First-principles data

Compound, Space group, System, Theory, Remark, Result
rhombohedral Ru₂CoAl₄, "R3̄m, rhombohedral", -, optPBE-vdW, -, DOS within ~0.2 eV of EF 0.534 states/eV per atom
InAlPSb, R3m, -, WC, -, DOS within ~0.2 eV of EF 0.069 states/eV per atom
Au2Si, Cmc21, -, HSE06, -, DOS within ~0.2 eV of EF 0.091 states/eV per atom; total energy with respect to the Fm3̄m structure -37.70 meV atom⁻¹
cubic Tl₂VF₆, "Fm3̄m, cubic", +1.6% uniaxial strain along [111], optB88-vdW, "doubtful: the average over energy may be far from the value at the Fermi level itself, and can even change the other way", DOS within ~0.2 eV of EF 0.874 states/eV per atom
tetragonal Sc₂N, "I4₁/amd, tetragonal", -, r²SCAN+rVV10, -, DOS within ~0.2 eV of EF 0.929 states/eV per atom
orthorhombic Nb₂Ir₃, "Immm, orthorhombic", -, LDA, -, DOS within ~0.2 eV of EF 0.870 states/eV per atom
C49 ZrSi₂, -, -, mBEEF, -, DOS within ~0.2 eV of EF 0.216 states/eV per atom
tetragonal YTi₅Al₄, "P4/mmm, tetragonal", -, PBEsol+SOC, -, DOS within ~0.2 eV of EF 1.040 states/eV per atom
PtAuZn, I4mm, -, r²SCAN-L, -, DOS within ~0.2 eV of EF 0.284 states/eV per atom; average Fermi velocity 9.780 10⁵ m/s
orthorhombic RuB₂, "Pmmn, orthorhombic", +1.5% shear strain between [001] and [100], WC, -, DOS within ~0.2 eV of EF 0.212 states/eV per atom
rhombohedral Cs, "R3̄m, rhombohedral", -, PBEsol, -, DOS within ~0.2 eV of EF 1.249 states/eV per atom; average Fermi velocity 5.402 10⁵ m/s; intraband plasma frequency ωp (isotropic average) 3.056 eV; basal-plane Drude plasma energy ħω_p 3.042 eV; ωp ∥ c 3.083 eV; directionally averaged resistivity–mean free path product 29.49 10⁻¹⁶ Ω m²
rhombohedral InCu₂Sn₄, "R3̄m, rhombohedral", +2% biaxial strain in the (11-20) plane, HSE06, -, DOS within ~0.2 eV of EF 0.339 states/eV per atom; total energy per atom referenced to zero strain 2.740 meV atom⁻¹; average of the two in-plane principal stresses (tension taken as positive) 1.021 GPa
tetragonal V₂Ir₃Mg, "P4/mmm, tetragonal", -, LAK, -, DOS within ~0.2 eV of EF 0.841 states/eV per atom
tetragonal Ca₂ZnGa₃Al₄, "P4̄m2, tetragonal", -, r2SCAN, -, DOS within ~0.2 eV of EF 0.172 states/eV per atom
ZrNbP, I4/mmm, -, optB88-vdW, -, DOS within ~0.2 eV of EF 0.545 states/eV per atom
ScHfRuCu, F-43m, -, AM05, -, DOS within ~0.2 eV of EF 0.603 states/eV per atom; average Fermi velocity 4.462 10⁵ m/s
trigonal Hf₂O, "P3̄m1, trigonal", on the lattice of Ti2O, PBEsol, -, DOS within ~0.2 eV of EF 0.218 states/eV per atom; average Fermi velocity 6.401 10⁵ m/s; intraband plasma frequency ωp (isotropic average) 4.843 eV; basal-plane Drude plasma energy ħω_p 3.942 eV; ωp ∥ c 6.267 eV; directionally averaged resistivity–mean free path product 15.61 10⁻¹⁶ Ω m²
ZrTiCo2Cu2In2, P-4m2, -, HSE06, -, DOS within ~0.2 eV of EF 0.696 states/eV per atom
LaIrAsO, P4/nmm, -, mBEEF, -, DOS within ~0.2 eV of EF 0.295 states/eV per atom
trigonal Fe₂CoIr₆, "P3̄1m, trigonal", +4.5% biaxial strain in the (0001) plane, PBEsol+SOC, -, DOS within ~0.2 eV of EF 1.081 states/eV per atom; largest atomic spin magnetic moment 2.636 μ_B; largest magnitude of the atomic orbital moment μL 0.116 μ_B
cubic Mn₃Co, "Pm3̄m, cubic", -, r2SCAN, "doubtful: a missing or small moment may come from starting with too little spin, or none", DOS within ~0.2 eV of EF 1.288 states/eV per atom
HfZrMn4, F-43m, +0.5% uniaxial strain along [110], TM, -, DOS within ~0.2 eV of EF 0.916 states/eV per atom; spin polarization P close to the Fermi level 40.54 %; largest atomic spin magnetic moment 1.024 μ_B
tetragonal Pd₂CuAl₄, "P4/mmm, tetragonal", -, MS2, -, DOS within ~0.2 eV of EF 0.279 states/eV per atom
tetragonal HfWSn, "I4/mmm, tetragonal", -, HSE06, -, DOS within ~0.2 eV of EF 0.285 states/eV per atom; elastic stiffness constant C11 144.1 GPa; elastic stiffness constant C12 146.8 GPa; elastic stiffness constant C13 105.0 GPa; elastic stiffness constant C33 309.5 GPa; elastic stiffness constant C44 31.99 GPa